Simulation summary

BaIrGa6 (P4/mmm) was studied in r2SCAN+rVV10, where its r2SCAN+rVV10 work of adhesion W$_{ad}$ with α-Al₂O₃(0001) equals 1.37 J/m2 and its r2SCAN+rVV10 ratio of work of adhesion on sapphire(0001) to work of cohesion equals 0.60.
Within r2SCAN+rVV10, Hf4CN2 (C2/m) is found to have a r2SCAN+rVV10 work of adhesion W$_{ad}$ with α-Al₂O₃(0001) of 1.66 J/m2, an interfacial energy with sapphire(0001) (r2SCAN+rVV10) of 2.50 J/m2 and a r2SCAN+rVV10 ratio of work of adhesion on sapphire(0001) to work of cohesion of 0.41.